Calculated properties

Formula	Symmetry	System	Theory	Remark	Result
CdBeSi2Sb4	I-4	(103) face	r2SCAN meta-GGA	may be polar	surface energy γ 0.6 J/m^2
CoSeBr	Pmmn	-	r2SCAN+rVV10	-	mass density 5.76 g/cc; cohesive energy per atom 3.46 eV atom⁻¹; density of states at the Fermi level 0.176 per eV per atom
Mo2Si	I4/mcm	(112) face	r2SCAN meta-GGA	-	work function φ 4.2 eV
BeHgS2	I-42d	-	PBEsol, with HSE06's band energies	-	acoustic-phonon contribution to the hole resistivity, to the nearest 5% 10 %; momentum scattering time of holes 13 fs; hole mobility μ_h along the tetragonal, trigonal or hexagonal c axis 24 cm² V⁻¹ s⁻¹; hole mobility μ_h along the most favorable axis, calculated with full matrix elements 24 cm² V⁻¹ s⁻¹; magnitude of the thermoelectric power α for hole doping of 10¹⁸ cm⁻³ within that model 500 μV/K; hole density-of-states effective mass (HSE06 bands) 1.00 m₀
Ti2CaN3	P-3m1	-	r2SCAN with the coupling to phonons	-	electronic specific heat coefficient γ calculated with r2SCAN 7.01 mJ/(mol K²)
NbTiBiO6	P1	-	r2SCAN meta-GGA	-	formation energy -2.6 eV atom⁻¹
FeBaF4	Cmc2_1	-	r2SCAN meta-GGA	-	total magnetic moment per atom 0.0 μB/atom
CuNa4O3	Cc	-	HSE06 hybrid DFT	without scattering by spins	κ_L along a at 300 K (HSE06, BTE) 1.14 W/(m K); κ_L along b at 300 K (BTE, HSE06) 1.22 W/(m K); HSE06 κ_ph(300 K) along the crystallographic c axis from the Peierls–Boltzmann equation 1.28 W/(m K); HSE06-BTE average κ_lat at 300 K with no isotope scattering 1.23 W/(m K); highest principal lattice thermal conductivity at 300 K from the Peierls–Boltzmann equation with the HSE06 hybrid functional 1.33 W/(m K)
AlGaSb2	R3m	-	r2SCAN, for one domain at 0 K	-	unsigned longitudinal piezoelectric modulus d in the c direction 2.1 pC/N
Pt3CeB	P4mm	-	r2SCAN meta-GGA	-	rigidity modulus 65 GPa; E 175 GPa
MgZr8	I4/mmm	-	linear response in r2SCAN	-	electron-phonon mass enhancement parameter λ 0.84
Zn2CdMg2S5	Cmc2_1	temperature: 300, grain: 20	Boltzmann equation in r2SCAN	-	isotropic average of the lattice thermal conductivity tensor at 300 K (Boltzmann transport, r2SCAN meta-GGA) 7.66 W/(m K); worst-direction phonon thermal conductivity k_ph at 300 K (Boltzmann transport, r2SCAN) 6.23 W/(m K); max/min LTC anisotropy at 300 K (DFT-r2SCAN + BTE) 1.48; mean fractional phonon linewidth at T = 300 K from r²SCAN Boltzmann transport calculations 1.13 %; fractional contribution of intermode tunnelling to κ_ph at T = 300 K from the phonon Boltzmann equation in r2SCAN 2.29 %; r²SCAN κ_l,avg at T = 300 K and grain size d = 20 nm 1.81 W/(m K)